DFT results

amorphous InGaZnO_x (In/Ga/Zn molar ratio 2/1/2), In atom (bonded to 6 O; 3.49 Å from the defect) at an O vacancy holding one H (charge -1; as H on metal; the missing O was bonded to 1 In, 1 Ga and 2 Zn; nearest metals Ga at 1.5 Å, In at 1.9 Å, Zn at 2.2 Å, In at 3.0 Å and In at 3.6 Å) | HSE06 on r2SCAN geometries (remark: such values missed their lab check, which had only other elements; a learned potential made the glass; metals trap two of the electrons, and in HSE06 such forms are almost never as stable as charge +1) | ¹¹⁵In C_Q: 257 MHz
HfO₂ (space group Pca2₁), Au_Hf | r2SCAN with HSE06 band edges (remark: spin-orbit coupling matters here, and is left out; less sure for a partly filled d or f shell; the host's gap may be too narrow) | (1+/0) thermodynamic transition level above the valence band edge: 1.32 eV | donor ionization energy (1+/0): 4.76 eV | acceptor ionization energy (0/1-): 1.67 eV | (0/1-) thermodynamic transition level below the conduction band edge: 4.41 eV | (1-/2-) thermodynamic transition level above the valence band edge: 2.98 eV | (1-/2-) thermodynamic transition level below the conduction band edge: 3.10 eV